With DFT-PBEsol, we obtain for GaAlN$_2$ (Cm) (under biaxial strain of -0.8% in the (001) plane) a volume of 10.8 Å³ per atom.

Calculations on Cd2In3MnS8 (R-3m) with DFT-HSE06 yield a calculated band gap of 0.00 eV.

Calculations on C$_{12}$H$_{16}$NiO$_2$S$_8$ (P$\bar{1}$) (at p = 4 GPa) with GW (G₀W₀@PBEsol) yield a calculated band gap of 1.35 eV.

Calculations on Hf$_2$VSe$_4$Te$_2$ (C2/m) (at p = 3 GPa) with rev-vdW-DF2 yield a volume of 23.2 Å³ per atom.

Calculations on RuCo$_4$Ni (Amm2) with DFT-PBEsol yield a volume of 10.9 Å³ per atom.

With PET-OMat-S (machine-learned potential), we obtain for WCo$_2$Cu (I4/mmm) (at p = 5 GPa) a volume of 11.7 Å³ per atom.

Calculations on ScAl6GaAs8 (P3m1) with DFT-HSE06 (remark: doubtful) yield an electron effective mass of 2.45 electron masses.

Calculations on NiAg3Cu4 (Pmm2) with PET-OMat-S (machine-learned potential) yield a lowest optical phonon at the zone centre (negative if imaginary) of 84.30 cm⁻¹.

With GW (G₀W₀@r2SCAN), we obtain for Ca$_2$ZrTiO$_6$ (P4/mmm) a calculated smallest direct gap of 3.949 eV and a median energy of the optical transitions of 8.969 eV.

With DFT-HSE06, we obtain for RuAgF6 (R-3) (+1.2% uniaxial strain along [0001]) a lattice constant a of 5.549 Å, a lattice constant c of 15.39 Å, a density of 3.919 g/cm³, a mean distance to the nearest neighbour of 1.938 Å, a shortest distance from F to its first shell of neighbours of 1.863 Å and a longest distance from F to its first shell of neighbours of 1.863 Å.

Calculations on Co$_2$Pd$_2$Cu (I4mm) with PBEsol+DMFT yield a largest lasting moment of a d shell in the paramagnet of 1.335 μB, a largest instantaneous moment of a d shell of 1.802 μB and a mass enhancement of the quasiparticles of 3.267.

Calculations on CsKNH5 (Cm) with DFT-r2SCAN yield a formation energy of -0.28 eV per atom.

Calculations on In$_5$N$_3$Sb$_2$ (R3m) with BEEF-vdW (remark: doubtful: it includes the strain energy of another functional's geometry) yield a formation energy of 0.21 eV per atom.

With DFT-HSE06, we obtain for Mn2O3 (R-3) (-3% biaxial strain in the (0001) plane, other dimensions held) a magnetic moment of 1.60 μB per atom.

With vdW-DF-cx, we obtain for CuZnAs (P6$_3$mc) (under biaxial strain of -1.5% in the (11$\bar{2}$0) plane) a density of states within about 0.2 eV of the Fermi level of 0.086 states/eV per atom.

Calculations on Nb$_3$SnS$_5$Se$_3$ (P3m1) (at p = 1.5 GPa) with rev-vdW-DF2 yield a volume of 20.4 Å³ per atom.

With TASK, we obtain for HfCuF$_6$ (R$\bar{3}$) a density of states within about 0.2 eV of the Fermi level of 0.608 states/eV per atom, a spin polarisation near the Fermi level of -100 % and a largest spin moment on one atom of 0.816 μB.

Calculations on PdNi$_2$AgIn$_2$ (Cmmm) with LAK yield a density of states within about 0.2 eV of the Fermi level of 0.530 states/eV per atom.

Calculations on Pd3ZnO6 (Cmmm) (-0.5% uniaxial strain along [010]) with DFT-HSE06 yield an onset of strong absorption (10 per μm) of 2.690 eV, a reflectance at 589 nm of 28.87 %, a refractive index at 589 nm of 3.295, an extinction coefficient at 589 nm of 0.288, a refractive index at 193 nm of 1.815 and an extinction coefficient at 193 nm of 1.319.

Calculations on TaAu$_3$ (Pmmn) with DFT-PBEsol yield a bulk modulus of 207 GPa.

With DFT-HSE06, we obtain for Ta$_2$Se$_3$ (P2$_1$/m) a volume of 20.0 Å³ per atom.

With DFT-r2SCAN, we obtain for In$_2$WO$_6$ (I$\bar{4}$2m) a bulk modulus of 154 GPa.

With DFT-PBEsol, we obtain for Pt$_3$SSe$_3$Te$_2$ (Cm) (under biaxial strain of -1% in the (001) plane) a density of states within about 0.2 eV of the Fermi level of 0.311 states/eV per atom, an energy relative to the unstrained cell of 2.434 meV/atom and a mean in-plane stress, positive in tension of -1.843 GPa.

Calculations on CsBe4As3 (P4/mmm) with DFT-HSE06 yield a volume of 18.7 Å³ per atom.